Calculated properties

When a dilute Bi solute in Cr2AlC MAX phase in P63/mmc is calculated with r²SCAN (remark: it replaces Al; with a chemical potential of -0.51 eV for the replaced atom), the dissolution energy from the elemental solute is 1.93 eV. When a dilute Al solute in Sc6In2O in Fm-3m is calculated with r²SCAN (remark: it replaces In; with a chemical potential of -1.53 eV for the replaced atom), the dissolution energy from the elemental solute is -1.16 eV. When a dilute Ru dopant in WC-type NNb in P-6m2, #187 is calculated with r²SCAN (remark: it replaces Nb; with a chemical potential of -1.63 eV for the replaced atom), the dissolution energy from the elemental solute is 2.19 eV. When a dilute Bi dopant in tetragonal Pt2Si is calculated with r²SCAN (remark: it replaces Si; with a chemical potential of -1.88 eV for the replaced atom), the dissolution energy from the elemental solute is 1.59 eV. We ran r²SCAN on a dilute Ta dopant in florenskyite (FePTi) (remark: it replaces Ti; with a chemical potential of -2.06 eV for the replaced atom) and found that its dissolution energy from the elemental solute is -1.18 eV. When a dilute Sn dopant in G-phase Al12Mn is calculated with r²SCAN (remark: it replaces Al; with a chemical potential of 0.0 eV for the replaced atom), the dissolution energy from the elemental solute is 0.78 eV. We ran r²SCAN on a dilute Rh dopant in CaIn2Pd in Cmcm, #63 (remark: it replaces Pd; with a chemical potential of -1.08 eV for the replaced atom) and found that its dissolution energy from the elemental solute is -0.78 eV. When a dilute Ba solute in SrCo2Ge2 in I4/mmm is calculated with r²SCAN (remark: it replaces Sr; with a chemical potential of -1.39 eV for the replaced atom), the dissolution energy from the elemental solute is -0.95 eV. We ran r²SCAN on a dilute P dopant in NiPt3Si4 in P2_1/m, #11 (remark: it replaces Si; with a chemical potential of -0.37 eV for the replaced atom) and found that its dissolution energy from the elemental solute is 0.16 eV. We ran r²SCAN on a dilute Mn dopant in S2Ta3 in Aem2, #39 (remark: it replaces Ta; with a chemical potential of -0.21 eV for the replaced atom) and found that its dissolution energy from the elemental solute is 1.10 eV. When a dilute Te dopant in tetragonal Mo2N is calculated with r²SCAN (remark: it replaces Mo; with a chemical potential of 0.0 eV for the replaced atom), the dissolution energy from the elemental solute is 3.36 eV. When a dilute Mn dopant in Ir2La5 in C2/c, #15 is calculated with r²SCAN (remark: it replaces Ir; with a chemical potential of -2.08 eV for the replaced atom), the dissolution energy from the elemental solute is 0.48 eV. We ran r²SCAN on a dilute Pt dopant in Cu4Hf3Si2 in P-62m, #189 (remark: it replaces Cu; with a chemical potential of -0.13 eV for the replaced atom) and found that its dissolution energy from the elemental solute is -1.66 eV. We ran r²SCAN on a dilute Ru solute in Er2Ni2Al in Immm (remark: it replaces Ni; with a chemical potential of -0.87 eV for the replaced atom) and found that its dissolution energy from the elemental solute is -0.91 eV. We ran r²SCAN on a dilute Al dopant in Fe4Pt in I4/m, #87 (remark: it replaces Fe; with a chemical potential of -0.06 eV for the replaced atom) and found that its dissolution energy from the elemental solute is -0.69 eV. When a dilute W dopant in CoGeMn in Pnma, #62 is calculated with r²SCAN (remark: it replaces Mn; with a chemical potential of -0.31 eV for the replaced atom), the dissolution energy from the elemental solute is 0.71 eV.